Formula & Space group & System & Theory & Theoretical lowest direct bandgap [eV] \\
\hline
KBiIrO6 & P312 & - & hybrid DFT (HSE06) & 1.57 \\
Ga(CO3)F & C2221 & - & r2SCAN+rVV10 & 4.65 \\
In2WO6 & C2/c & spin polarization neglected & DFT (r2SCAN) & 2.85 \\
GdBi3O6 & Pnna & - & r2SCAN+rVV10 & 2.66 \\